Computed values

At the BEEF-vdW level, PdAu2SrGe in Imm2, No. 44 shows a V/N of 22.4 Å³/atom. According to DFT (PBEsol), Al3La in Pm-3m, No. 221 has a free-carrier plasma energy averaged over all directions of 5.535 eV, a bulk resistivity × MFP, directional mean of 13.43 10⁻¹⁶ Ω m² and a total-energy difference E − E_P63/mmc of 133.2 meV per atom. According to DFT (PBEsol), Al3CuLa in Fmm2, No. 42 has a V/N of 19.2 Å³/atom. According to HSE06 hybrid DFT, BaSnSeTe in Pmm2 has a V/N of 37.5 Å³/atom.